Computed values

According to r2SCAN shifted to the HSE06 gap, LiNbCoAl intermetallic [F4̄3m] has a refractive index at long wavelengths of 4.80, an electronic permittivity of 23.1, a refractive index at 589 nm of 7.35, an onset of direct absorption at 1 per μm of 1.58 eV, a calculated onset above band gap of 0.62 eV and an onset of direct absorption at 10 per μm of 1.78 eV.
According to r2SCAN shifted to the HSE06 gap, Ag₂Cr₂O₇ (silver chromium oxide) [C2/m] has a refractive index at long wavelengths of 2.59, an electronic permittivity of 6.70, a refractive index at 589 nm of 3.52, a birefringence at long wavelengths of 0.360, a birefringence at 589 nm of 1.019 and an onset of direct absorption at 1 per μm of 2.14 eV.
At the r2SCAN shifted to the HSE06 gap level, Ba₂PbCeO₆ (barium lead cerium oxide) [R3̄] shows a refractive index at long wavelengths of 2.12, an electronic permittivity of 4.48, a refractive index at 589 nm of 2.19, a birefringence at long wavelengths of 0.029, a birefringence at 589 nm of 0.031 and a Abbe number of 21.
At the r2SCAN+rVV10 shifted to the HSE06 gap level, PtTeCl₂ [P2₁/m] shows a refractive index at long wavelengths of 2.85, an electronic permittivity of 8.13, a refractive index at 589 nm of 3.35, a birefringence at long wavelengths of 0.525, a birefringence at 589 nm of 0.783 and an onset of direct absorption at 1 per μm of 2.44 eV.
According to r2SCAN shifted to the HSE06 gap, Ag₂PdO₂ (silver palladium oxide) [C2/m] has a refractive index at long wavelengths of 3.15, an electronic permittivity of 9.91, a refractive index at 589 nm of 4.10, a birefringence at long wavelengths of 0.189, a birefringence at 589 nm of 0.705 and an onset of direct absorption at 1 per μm of 1.94 eV.
At the r2SCAN+rVV10 shifted to the HSE06 gap level, Mn₂GeSe₄ [I4̄] shows a refractive index at long wavelengths of 2.62, an electronic permittivity of 6.86, a refractive index at 589 nm of 2.91, a birefringence at long wavelengths of 0.035, a birefringence at 589 nm of 0.027 and an onset of direct absorption at 1 per μm of 2.29 eV.
At the r2SCAN shifted to the HSE06 gap level, BiF3 [P63/mmc] shows a refractive index at long wavelengths of 1.88, an electronic permittivity of 3.54, a refractive index at 589 nm of 1.91, a birefringence at long wavelengths of 0.025, a birefringence at 589 nm of 0.028 and a Abbe number of 41. Experiment gives BiF3 (cubic, Fm-3m) a refractive index of 1.74 (at 589 nm).
At the r2SCAN+U shifted to the HSE06 gap level, Ba2LaCo2TaO8 [P2/m] shows a refractive index at long wavelengths of 2.15, an electronic permittivity of 4.64, a refractive index at 589 nm of 2.23, a birefringence at long wavelengths of 0.027, a birefringence at 589 nm of 0.032 and an onset of direct absorption at 1 per μm of 3.36 eV.
At the r2SCAN shifted to the HSE06 gap level, Bi₄ZnO₉ (bismuth zinc oxide) [P2/c] shows a refractive index at long wavelengths of 2.38, an electronic permittivity of 5.68, a refractive index at 589 nm of 2.63, a birefringence at long wavelengths of 0.095, a birefringence at 589 nm of 0.169 and an onset of direct absorption at 1 per μm of 2.39 eV.
At the r2SCAN shifted to the HSE06 gap level, GaSb₃P₆O₂₄ [R3] shows a refractive index at long wavelengths of 1.64, an electronic permittivity of 2.71, a refractive index at 589 nm of 1.66, a birefringence at long wavelengths of 0.001, a birefringence at 589 nm of 0.002 and a Abbe number of 56.
According to r2SCAN+rVV10 shifted to the HSE06 gap, K₂SnI₄ (potassium tin iodide) [Cmmm] has a refractive index at long wavelengths of 2.01, an electronic permittivity of 4.03, a refractive index at 589 nm of 2.13, a birefringence at long wavelengths of 0.065, a birefringence at 589 nm of 0.088 and a Abbe number of 11.
At the r2SCAN+U+rVV10 shifted to the HSE06 gap level, WRb₂Br₂Cl₄ [I4/mmm] shows a refractive index at long wavelengths of 1.93, an electronic permittivity of 3.72, a refractive index at 589 nm of 2.02, a birefringence at long wavelengths of 0.009, a birefringence at 589 nm of 0.040 and an onset of direct absorption at 1 per μm of 2.98 eV.